Calculated properties

- C$_{17}$H$_{10}$F$_4$N$_2$ (P$\bar{1}$, no. 2): r2SCAN + spin-orbit coupling SOC-induced valence-band spin splitting 0.00 meV, valence-band spin-splitting coefficient α 0.00 eV Å, conduction-electron spin splitting 0.00 meV, SOC-induced spin-splitting parameter α (conduction band) 0.00 eV Å
- sodium zinc fluoride (Na$_2$ZnF$_5$) (Immm, no. 71): r2SCAN electric field gradient V$_{zz}$ at Na 0.71 ×10²¹ V/m², η of the EFG at Na 0.73, magnitude of the Na quadrupole coupling constant 1.78 MHz, max. NQR freq. (Na) 0.968 MHz, electric field gradient V$_{zz}$ at Zn -1.34 ×10²¹ V/m², η of the EFG at Zn 0.38